Simulation summary

According to GW (G₀W₀@r²SCAN), Ag3KRb2Sb2 (R-3m, No. 166) (+1% (10-10) biaxial strain) has a calculated band gap of 1.96 eV.